Calculated properties

rev-vdW-DF2//r2SCAN+rVV10 gives the reaction [C11H19O2]* + HfCp(NMe2)3 → NMe2* + [C11H19O2]Hf(C5H5)(NMe2)2 (HfCp(NMe2)3 = (cyclopentadienyl)tris(dimethylamido)hafnium) at a full inhibitor layer of 2,2,6,6-tetramethyl-3,5-heptanedione (enol) (bound by Hthd + OH* → C11H19O2* + H2O; 1.4 per nm²) on amorphous SiO2 with 4.1 OH per nm² (1.45 nm² cell) (remark: not checked against measurements; from a constrained structure, not a true saddle; one patch of a glass that a learned potential made; the reference layer relaxed to a lower form; the slab has a lower form) a transition-state level, with the zero of energy at the separated reactants of 3.49 eV and an activation barrier from the adsorbed state of 4.28 eV.

ωB97M-V/SMD//B3LYP-D4 predicts that the aqueous cleavage of the In-N bond of InCl2(H2O)-NH2 (a cluster model of InN) by HBr (3 further explicit waters, etchant at 1 mol/L, its parts already together, a path on which the metal first binds the new group) (remark: this method missed its lab check; includes the metal's uptake of water; the metal may hold too few waters) has a complexation free energy at 25 °C (reactant complex minus separated reactants) of -58.7 kJ/mol, a ΔG(separated reactants → intermediate) at 25 °C, with the bond still intact and a new ligand other than water on the metal of -66.9 kJ/mol, a Gibbs free energy of TS2 (In–N bond cleavage) relative to the separated reactants at 25 °C of -15.5 kJ/mol and a product-complex free energy at 25 °C, referenced to the free reactants of -46.5 kJ/mol.